First-principles data

compound & symmetry & system & theory & result \\
\hline
NiCu4Al2 & Cm & (010) surface, 3.6 Å film & r²SCAN & surface energy per unit area 1.79 J m⁻² \\
BaCa$_4$TeSe$_4$ & C2/m & - & AK13 & harmonic mean of the directional hole effective masses 0.677 m₀ \\